First-principles data

vdW-DF2 gives Ni2PdCuIn2 (P3m1) (remark: doubtful: it includes the strain energy of another functional's geometry) a formation energy of 0.08 eV/atom. PBEsol gives NbMoIr2Co4 (Amm2) a bulk modulus of 299 GPa. B3PW91 gives ZnPo (F-43m) a computed smallest direct gap of 0.741 eV. rev-vdW-DF2 gives AsS2 (C2/m) a computed smallest direct gap of 1.124 eV. r2SCAN predicts that In4Al3P6Sb (R3m) has a mean electron effective mass of 0.13 m_e. PBEsol predicts that La5Sn3 (P63/mcm) has a density of 6.648 g/cm³, a mean distance to the nearest neighbour of 3.267 Å, a lattice constant a of 9.433 Å, a lattice constant c of 6.812 Å and a mean distance from the Sn site to its 9 nearest neighbours of 3.410 Å. SevenNet-0 (machine-learned potential) gives RbNa2Au3BiP (R3m) (remark: doubtful: it relaxed to a cell whose proportions differ from the given one's by over 8%) an elastic constant C44 of 8.80 GPa, a Poisson's ratio (Hill average) of 0.333, a longitudinal speed of sound in a polycrystal of 2.006 km/s, a transverse speed of sound in a polycrystal of 1.004 km/s and an elastic Debye temperature of 110.0 K. PET-MAD-S 1.6 (machine-learned potential) gives Li2SnF6 (R3) a shear modulus (Hill average) of 23.57 GPa, a Young's modulus (Hill average) of 58.41 GPa, an elastic constant C11 of 79.37 GPa, an elastic constant C12 of 25.35 GPa, an elastic constant C13 of 18.15 GPa and an elastic constant C33 of 58.76 GPa. MACE-MPA-0 (machine-learned potential) predicts that SrCuMnGe2 (I-4m2) (+3% uniaxial strain along [001]) has an energy relative to the unstrained cell of 3.083 meV/atom and a uniaxial stress, positive in tension of 1.631 GPa. r2SCAN predicts that ilmenite-type ZnSiO3 (R-3) (+1% biaxial strain in the (10-10) plane) has an energy relative to the unstrained cell of 1.919 meV/atom and a mean in-plane stress, positive in tension of 3.668 GPa. PBEsol gives AgGe (P6/mmm) a reflectance at 589 nm of 77.09 %, a refractive index at 589 nm of 1.487, an extinction coefficient at 589 nm of 4.447, a refractive index at 193 nm of 0.889 and an extinction coefficient at 193 nm of 1.811. optPBE-vdW gives Ga4Al2As3Bi3 (P3m1) a volume of 28.7 Å³/atom. LDA predicts that B3Sb2As (P3m1) has a mean electron effective mass of 0.31 m_e. MACE-MPA-0 (machine-learned potential) predicts that Ba2YTaO6 (P4/mmm) (remark: without LO-TO splitting) has a highest zone-center phonon frequency of 771 cm-1. PBEsol gives Ag2HgSiSe3Te (Cm) ((010) biaxial strain, ε = -1.5%) a volume of 26.0 Å³/atom. LDA predicts that Sr2ScNbO6 (P4/mbm) (remark: doubtful: it includes the strain energy of another functional's geometry) has an energy relative to the I4/m order of 57.61 meV/atom.